Task: estimate the r2SCAN result for titanium tungsten cobalt germanide (Ti7WCo16Ge8) in Fm-3m.
Answer: total magnetic moment per atom 0.56 μB/atom

Q: What does r2SCAN give for the (001) surface of Ti5TaC3 in C2/m?
A: The surface energy σ is 2.76 J m-2.

Q: What does r2SCAN give for lanthanum palladium oxide (La2Pd2O7) in Fd-3m?
A: The formation energy is -2.02 eV atom⁻¹.

Q: What does r2SCAN give for Pt2Au intermetallic in P-3m1?
A: The density is 20.36 g/cc, the ΔE vs. competing phases is 38 meV/atom, the E_coh per atom is 4.89 eV atom⁻¹ and the total DOS at the Fermi energy is 1.17 per eV per atom.

Task: estimate the r2SCAN result for Fe8Ga intermetallic in R-3 (elements: metals).
Answer: E_form of the lowest-energy stoichiometric antisite pair 0.09 eV

Task: estimate the an optimally tuned hybrid (PBE-based, with a spin-orbit correction) result for cesium silver zirconium telluride (Cs2Ag2ZrTe4) in C222.
Answer: offset of the lowest direct gap above the band gap, calculated with the optimally tuned hybrid 0.36 eV

Q: What does r2SCAN give for the (11-21) surface of Sr3Ga3TaSi2O14 in P321?
A: The surface energy σ is 1.18 J m-2.

Q: What does r2SCAN give for lisiguangite (BiCuPtS3)?
A: The total magnetic moment per atom is 0.00 μB/atom.

Q: What does the study of a defect (r2SCAN, against HSE06's band edges) give for Co replacing Al in alpha-alumina in R-3c?
A: The formation energy of the defect with the Fermi level at mid-gap, under growth conditions that favour it is 0.34 eV.

Q: What does r2SCAN give for a neutral missing Zn atom in scandium zinc nitride (Sc2ZnN) in Cmcm?
A: The vacancy-induced Δμ_tot is 0.89 Bohr magnetons.

Q: What does r2SCAN give for the (411) face of zirconium sulfide (Zr3S) in P42/n?
A: The surface energy σ is 1.56 J m-2.

Q: What does r2SCAN+rVV10 give for SrPd3P16F48 in F-43m?
A: The density is 2.49 g/cc.

Q: What does r2SCAN+rVV10 give for IrOsSb4C6O6F26 in P1?
A: The density is 3.85 g/cc, the ΔE vs. competing phases is 112 meV/atom and the E_coh per atom is 4.48 eV atom⁻¹.

Task: estimate the HSE06 result for yttrium scandium oxide (Y3ScO6) in R-3.
Answer: calculated minimum direct energy gap 6.22 eV

Task: estimate the r2SCAN+rVV10 result for strontium niobium oxide (Sr4Nb5O15) in C2/m.
Answer: total magnetic moment per atom 0.00 μB/atom

Q: What does r2SCAN give for Fe2Ir in Cmcm?
A: The mean formation energy of a set of vacancies is 1.84 eV.

Q: What does DD-r2SCANH give for strontium holmium niobium oxide (Sr2HoNbO6) in Fm-3m (remark: 4f levels left out)?
A: The calculated electronic band gap is 5.51 eV.

Task: estimate the r2SCAN result for calcium copper germanide (CaCu2Ge2) in I4/mmm.
Answer: density 6.02 g/cc, ΔE vs. competing phases -46 meV/atom, E_coh per atom 3.94 eV atom⁻¹ and total DOS at the Fermi energy 0.30 per eV per atom

Task: estimate the r2SCAN result for manganese iron germanide (MnFe6Ge) in Fm-3m.
Answer: total magnetic moment per atom 1.29 μB/atom

Q: What does r2SCAN+U give for the (10-3) surface of Fe9O10 in P-1?
A: The E_ads(H) on an anion is -0.63 eV.

Task: estimate the r2SCAN+rVV10 result for the (102) face of magnesium manganese telluride (Mg3MnTe4) in I-42m.
Answer: surface energy σ 0.48 J m-2

Q: What does r2SCAN give for KLuGe2O6 in C2/c (remark: no self-trapped carrier was found)?
A: The self-trapping energy E_ST for electrons is 0.00 eV.

Q: What does r2SCAN+U give for zinc nickel oxide (ZnNi9O10) in P-1?
A: The density is 6.80 g/cc and the ΔE vs. competing phases is 13 meV/atom.

Q: What does r2SCAN+rVV10 give for gallium niobium selenide (Ga15NbSe40) in P1?
A: The density is 4.96 g/cc, the ΔE vs. competing phases is 62 meV/atom and the E_coh per atom is 3.32 eV atom⁻¹.

Q: What does r2SCAN give for Hf6CO2 in P-31m?
A: The formation energy is -1.46 eV atom⁻¹.

Q: What does r2SCAN+rVV10 give for zinc manganese telluride (ZnMn3Te4) in P-43m?
A: The density is 5.09 g/cc, the ΔE vs. competing phases is 30 meV/atom and the E_coh per atom is 3.29 eV atom⁻¹.

Q: What does r2SCAN+U give for rubidium iron palladium fluoride (Rb16Fe15PdF48) in Fmmm?
A: The formation energy is -2.75 eV atom⁻¹.

Q: What does r2SCAN give for strontium iridium oxide (Sr4IrO6) in R-3c?
A: The density is 6.51 g/cc, the ΔE vs. competing phases is -22 meV/atom and the E_coh per atom is 5.35 eV atom⁻¹.

Task: estimate the HSE06+D3 result for CdAlBiTe in R3m.
Answer: volume per atom 31.8 A^3/atom

Task: estimate the r2SCAN+rVV10 result for LiSb2(PO4)3 in P21/c.
Answer: compression modulus 56 GPa

Q: What does r2SCAN give for ZrGe2O6 in C2/c?
A: The volume per atom is 14.3 A^3/atom.

Q: What does r2SCAN give for BaZnInPb2 intermetallic in I4mm?
A: The compression modulus is 40 GPa.